Calculated properties

- (100) MnPd<sub>2</sub> surface in Pnma, outermost layer Pd, subsurface MnPd: r2SCAN surface energy 1.7 J/m2
- zinc-blende AlAs, neutral V<sub>Al</sub> defect, Al-rich: r2SCAN unrelaxed formation energy 4.70 eV, change of net moment 3 μB
- LuY3O6 in C2, O vacancy, site 4c at 0.14 0.38 0.26: DD-RSH-CAM transition level above valence band (-1/-2) 7.01 eV, transition level below conduction band (-1/-2) 0.01 eV
- (121) SrAu<sub>2</sub>O<sub>4</sub> surface in I4<sub>1</sub>/a, outermost layer Au, subsurface O and, on the other side, outermost layer O, subsurface O and Sr: r2SCAN mean surface energy 1.33 J/m², mean tensile surface stress averaged over directions 0.8 N/m